Simulation summary

r2SCAN+rVV10 run on film of CuAl2(211) on TiC(100) finished: work of separation = 2.43 J m-2, minimum interfacial distance = 1.93 angstrom, ΔΦ (CuAl2 relative to TiC) = -0.433 eV
r2SCAN+rVV10 run on film of Ru4Si3(001) on PbS(100) (remark: this method failed a lab check: work of separation) finished: work of separation = 1.68 J m-2
r2SCAN+rVV10 run on film of LuNbO4(010) on GeSb2Te4(0001) finished: work of separation = 0.318 J m-2, minimum interfacial distance = 3.22 angstrom, interface dipole Δ = 0.211 eV
r2SCAN+rVV10 run on P63/mmc Hf3Al3C5(0001) on I41md NbP(101) finished: work of separation = 3.04 J m-2, minimum interfacial distance = 2.29 angstrom, ΔΦ (Hf3Al3C5 relative to NbP) = -2.66 eV
r2SCAN+rVV10 run on film of Pd7Se4(010) on ZrS3(001) (remark: this method failed a lab check: work of separation) finished: work of separation = 0.987 J m-2
r2SCAN+rVV10 run on film of Sn(100) on Ti(10-10), lattice match 2 finished: work of separation = 3.09 J m-2, minimum interfacial distance = 2.70 angstrom, ΔΦ (Sn relative to Ti) = 0.0331 eV
r2SCAN+rVV10 run on film of NiGe(011) on AlInN2(110) [wurtzite (10-10)] (remark: this method failed a lab check: work of separation) finished: work of separation = 2.29 J m-2
r2SCAN+rVV10 run on film of Ba2Nb5O9(001) on MgO(100) (remark: this method failed a lab check: work of separation) finished: work of separation = 2.00 J m-2
r2SCAN+rVV10 run on Ru(0001)/Ca-terminated CaZrO3(010) (remark: this method failed a lab check: a work of adhesion's change between two substrates) finished: work of separation = 1.20 J m-2, Wad (capped at 2γ_metal) = 1.20 J m-2, equilibrium wetting angle θeq = 129 degrees
r2SCAN+rVV10 run on Im-3m Nb(110) on P42/mnm GeO2(100) (remark: this method failed a lab check: work of separation) finished: work of separation = 3.81 J m-2
r2SCAN+rVV10 run on Ru(0001)/SrMoO4(112) (remark: this method failed a lab check: a work of adhesion's change between two substrates) finished: work of separation = 1.01 J m-2, Wad (capped at 2γ_metal) = 1.01 J m-2, equilibrium wetting angle θeq = 134 degrees
r2SCAN+rVV10 run on film of GeSe(001) on GdNbO4(010) finished: work of separation = 0.373 J m-2, minimum interfacial distance = 2.68 angstrom, interface dipole Δ = -0.122 eV
r2SCAN+rVV10 run on film of Ba2ZnN2(110) on MgF2(101), lattice match 2 finished: work of separation = 0.515 J m-2, minimum interfacial distance = 2.11 angstrom, interface dipole Δ = -0.994 eV
r2SCAN+rVV10 run on film of NiSi(001) on Ni(110) finished: work of separation = 4.20 J m-2, minimum interfacial distance = 2.27 angstrom, ΔΦ (NiSi relative to Ni) = 0.103 eV
r2SCAN+rVV10 run on film of ZnCl2(010) on MgF2(110) finished: work of separation = 0.628 J m-2, minimum interfacial distance = 2.02 angstrom, interface dipole Δ = 0.382 eV
r2SCAN+rVV10 run on Pm-3m ScPd3(111) on P63/mmc Ti2AlC(0001) finished: work of separation = 4.42 J m-2, minimum interfacial distance = 2.48 angstrom, ΔΦ (ScPd3 relative to Ti2AlC) = -0.274 eV